Simulation summary

Sr3CdF8 (Pm-3m), on the lattice of Ca3CdF8 | PBE | frequency of the lowest Γ-point optical mode (negative values denote imaginary frequencies) 124.2 cm^-1 | one-third of the trace of the high-frequency dielectric tensor 2.427 | mean long-wavelength refractive index 1.558 | birefringence n∥ − n⊥ relative to the optic axis 0.000
GeSi5 (P3m1) | optB88-vdW | frequency of the lowest Γ-point optical mode (negative values denote imaginary frequencies) 87.37 cm^-1